Calculated properties

r2SCAN run on O vacancy with 2 added H atoms near the amorphous HfO2/amorphous In3GaZn2O8 interface, 0.5 Å deep in a-In3GaZn2O8, measured from interface 2 (remark: one site in one model; the defect moves or rebonds away from this site; a lower structure may be missing; the passivant doesn't stay bonded at the defect; its depth differs with its charge; not checked against measurements) finished: binding energy relative to 2 separated H interstitials 6.3 Å deep in amorphous In3GaZn2O8 (positive for binding), with the Fermi level at the a-In3GaZn2O8 VBM = -1.10 eV, H binding energy, positive when bound, referenced to 2 separate H_i 6.3 Å into a-In3GaZn2O8, E_F at mid-gap of a-In3GaZn2O8 = -1.10 eV, binding energy (positive if bound) relative to 2 separate atoms of interstitial H 6.3 Å into the amorphous In3GaZn2O8, Fermi level at the CBM of amorphous In3GaZn2O8 = -1.10 eV